Calculations on the initial uptake of (1,3-cyclohexadiene)(p-cymene)ruthenium after the inhibitor acetic acid (100 Pa; a layer with a one-molecule gap in each cell wherever it stays) on bare Ru(0001) versus amorphous SiO2 with 4.1 OH per nm² (precursor at 10 Pa) with transition-state theory on r²SCAN+rVV10 (no better than guessing on published processes) (remark: this method missed its lab check on sticking probabilities; first steps on ideal surfaces, not a film's selectivity; one patch of a glass that a learned potential made; the limits are for a further step that takes 1 s or no time; the slab has a lower form; this approach missed its lab check on selectivity; uptake on Ru(0001) is rough; uptake on SiO2 is rough) yield a lower limit of log10 of the uptake rate on Ru(0001) over that on SiO2 (150 °C) of -10.3, a lower limit of log10 of the uptake rate on Ru(0001) over that on SiO2 (250 °C) of -8.3, a upper limit of log10 of the uptake rate on Ru(0001) over that on SiO2 (150 °C) of 2.7 and a upper limit of log10 of the uptake rate on Ru(0001) over that on SiO2 (250 °C) of 4.7.